{"compound": "CsTaAs2O8", "space_group": "C2/m", "method": "r²SCAN", "remark": "doubtful: two programs disagree under PBEsol", "electron band mass [mₑ]": 1.02}
{"compound": "Ta5Mo2 intermetallic", "system": "slab model of the (001) surface, t_film ≈ 14 Å, surface ∥ parent {310}_cubic, outermost Ta → V", "method": "PBEsol", "density of states N(E) averaged over approximately EF ± 0.2 eV [states/eV per atom]": 0.923}
{"compound": "Zr4PtGa", "space_group": "I422", "system": "(100) surface, 10.0 Å film", "method": "rev-vdW-DF2", "workfunction [eV]": 3.47}
{"compound": "Ag3Zn3In intermetallic", "space_group": "P6_3/m", "system": "neutral zinc on the silver site (Zn_Ag), 28-site supercell", "method": "HSE06", "remark": "doubtful", "density of states N(E) averaged over approximately EF ± 0.4 eV [states/eV per atom]": 0.204}
{"compound": "BaS2O", "space_group": "Aea2", "method": "r²SCAN", "hole effective mass mh* harmonically averaged over directions [mₑ]": 1.227}
{"compound": "Sc4ZrCu5", "space_group": "P4/mmm", "system": "neutral Sc-on-Zr antisite, 40-atom cell, from the pure elements", "method": "PET-OMat-S (machine-learned potential)", "defect formation enthalpy ΔHf [eV]": -0.28}
{"compound": "WAlO4 (tungsten aluminum oxide)", "space_group": "Cmmm", "system": "lutetium atom occupying a tungsten lattice site (Lu_W), dopant: Lu, 25%", "method": "v2-sregTM", "density of states N(E) averaged over approximately EF ± 0.4 eV [states/eV per atom]": 0.127}
{"compound": "Cu2TeCl6", "space_group": "R-3", "system": "2D sheet, number of layers: 2", "method": "r²SCAN+D3(BJ)", "E_vac − E_CBM [eV]": 4.32}
{"compound": "TaMoSi", "system": "(010) film, about 12 Å thick ({100} on the underlying tetragonal axes), with Ti for the outermost Ta", "method": "PBEsol", "average nearest-neighbor distance [Å]": 2.519, "vertical distance between the top and bottom atoms [Å]": 10.42, "substituent–host nearest-neighbor distance in the film [Å]": 2.531}
{"compound": "Ta3TiC2Sn2", "space_group": "P3m1", "system": "(11-20) surface, 4.8 Å film", "method": "HSEsol+SOC", "workfunction [eV]": 4.11}
{"compound": "InAl3AsP3", "space_group": "Pmm2", "method": "GFN1-xTB (tight binding)", "volume per atom [Å3/atom]": 22.6}
{"compound": "TiCoSn intermetallic", "space_group": "Pnma", "method": "r²SCAN", "density of states N(E) averaged over approximately EF ± 0.4 eV [states/eV per atom]": 0.530}
{"compound": "Tl3ClBr2", "space_group": "Immm", "system": "(100) surface, t_film = 11.5 Å", "method": "PBEsol", "surface energy per unit area [J/m2]": 0.18}
{"compound": "PbSn2HgTe4 (lead tin mercury telluride)", "space_group": "Pmmm", "method": "HSE06", "theoretical band gap [eV]": 0.00}
{"compound": "Ca3SbBr3", "space_group": "Pm-3m", "method": "SevenNet-0 (machine-learned potential)", "Hill shear modulus [GPa]": 14.01, "Hill Young's modulus EH [GPa]": 36.97, "elastic tensor component C11 [GPa]": 74.32, "elastic tensor component C12 [GPa]": 14.05, "elastic tensor component C44 [GPa]": 7.91, "polycrystalline Poisson's ratio ν (Hill average)": 0.320}
{"compound": "HfVGe", "space_group": "P4/nmm", "system": "(100) surface, 3.7 Å film", "method": "PBEsol", "density of states N(E) averaged over approximately EF ± 0.2 eV [states/eV per atom]": 1.260}